First-principles data

1. Bi4SSeTe4 (Cm): GW (G0W0@r²SCAN) theoretical E_gap 1.07 eV
2. WSi (P213): AM05 theoretical E_gap 0.00 eV
3. Hf2ZrCo (Cmc21), -2.4% uniaxial strain along [100]: r2SCAN theoretical E_gap 0.00 eV
4. hexagonal MgSnSeTe (No. 186): HSE06 electron band mass 0.33 mₑ
5. trigonal HfZrSiO6 (No. 156): MACE-MPA-0 (machine-learned potential) formation enthalpy -2.96 eV atom⁻¹
6. tetragonal DyCuPb (No. 93): PBEsol ρ_calc 9.754 g/cm^3, average distance from each atom to its closest neighbor 2.876 Å, a-axis lattice constant 6.665 Å, cell length c 6.643 Å
7. orthorhombic BaAg2 (No. 65): HSEsol theoretical E_gap 0.00 eV
8. CeZnPb (P63/mmc): PBEsol magnetic moment 0.26 Bohr magnetons per atom
9. tetragonal Mn2Al (No. 139), (110)-plane biaxial strain: -0.5%: PBEsol DOS near EF (about ±0.2 eV) 0.864 states/eV per atom, ⟨vF⟩ 2.241 10⁵ m/s, strain energy Es 0.801 meV/atom, mean in-plane stress (negative in compression) -2.316 GPa
10. orthorhombic MgScInAl (No. 47): AM05 formation enthalpy -0.36 eV atom⁻¹
11. Zr2TaMn3 (P4/mmm), +1.6% uniaxial strain along [001]: LDA theoretical E_gap 0.00 eV
12. monoclinic C2As2F12N2Te4 (No. 14), at 0.5 GPa: HSE06+D3 (remark: doubtful) electron band mass 2.89 mₑ
13. PdV2S2Se4 (C2/m): HSE06+D3(BJ) (remark: doubtful: it includes the strain energy of another functional's geometry) formation enthalpy -0.69 eV atom⁻¹
14. cubic Mg6GeO8 (No. 225), (001)-plane biaxial strain: +0.8%: mTASK theoretical E_gap 6.90 eV
15. rhombohedral Mg5Zn2Se3Te4 (No. 160): LDA (remark: doubtful: it includes the strain energy of another functional's geometry) formation enthalpy -0.82 eV atom⁻¹
16. cubic ScAu2Zn (No. 225): PBEsol DOS near EF (about ±0.2 eV) 0.485 states/eV per atom, ⟨vF⟩ 7.249 10⁵ m/s, modulus of rigidity (Hill average) 23.93 GPa, Young's modulus (Voigt–Reuss–Hill average) 67.55 GPa, second-order elastic constant C11 141.8 GPa, second-order elastic constant C12 119.6 GPa
17. tetragonal ScNbMnFe (No. 131), (001) in-plane biaxial strain of +4.5%, no out-of-plane cell relaxation: PBEsol magnetic moment 0.17 Bohr magnetons per atom
18. trigonal SrScIr2Ga2 (No. 164): PBEsol formation enthalpy -0.68 eV atom⁻¹
19. ZrHfCu (I4mm): PET-OMat-S (machine-learned potential) lowest optical-branch frequency at the BZ center (negative for an imaginary mode) 126.0 cm⁻¹
20. tetragonal TaIr2Al5 (No. 139): PET-OMat-S (machine-learned potential) second-order elastic constant C44 91.85 GPa, Poisson's ratio from the Hill-averaged bulk and shear moduli 0.268, polycrystalline longitudinal elastic wave velocity vl 5.292 km s⁻¹, vt (polycrystal) 2.980 km s⁻¹, Debye temperature (elastic) 399.1 K
21. half-Heusler YNiBi (No. 216): PET-OMat-S+D3(BJ) (machine-learned potential) lowest optical-branch frequency at the BZ center (negative for an imaginary mode) 154.0 cm⁻¹
22. tetragonal CaGeAs2 (No. 122): HSE06 theoretical direct gap Eg,dir 1.279 eV
23. tetragonal SnGe2SiTe8 (No. 81): PBEsol optical absorption threshold at 10 per micron 1.115 eV, optical reflectivity at a wavelength of 589 nm 38.28 %, real part of the complex refractive index at 589 nm 3.469, extinction coefficient κ (λ = 589 nm) 1.585, real part of the complex refractive index at 193 nm 1.453, extinction coefficient κ (λ = 193 nm) 1.944
24. monoclinic P4SO6 (No. 14), at 3 GPa: rMGGAC hole effective mass (harmonic mean over directions) 0.724 mₑ